DFT results

PBEsol gives the band of the O-C stretch of CH3 bonded to O (the lower in wavenumber of 2 such; 2 modes per cell) at the reacting site after the step O-H* + Hf(OMe)4 → O-Hf(OMe)3* + MeOH on hydroxyl-terminated α-Al2O3(0001) (15.3 μ-OH/nm²) (slab model with a cell area of 1.4 nm²) (remark: not checked against measurements; the product may have lower forms) an infrared intensity per cell for polarization perpendicular to the surface of 38 km/mol.

rev-vdW-DF2 predicts that dissociation of adsorbed cyclo[CH(SiI)CHCHCHCH] into adsorbed Cp and adsorbed SiI on Si-terminated C54-TiSi2(111) (remark: not checked against measurements; the surface itself rearranges) has a reaction energy with each species adsorbed separately of -0.17 eV.